{"formula": "monoclinic HfO2", "sg": "P21/c", "case": "W on Hf's site next to a vacancy of Hf, charge -1, spin 1/2, about C1 symmetry, nucleus: W with 7 O at 1.75 to 2.30 Å, part of the defect, 3.67 Å from the atom with the most spin", "xc": "PBEsol on HSE06 geometries", "remark": "transition-metal guests' couplings missed their lab check; this charge is never the stable one; the PAW potential made test molecules' isotropic parts too large; the isotropic part lacks core polarization", "¹⁸³W Fermi contact coupling a_iso [MHz]": -1.02}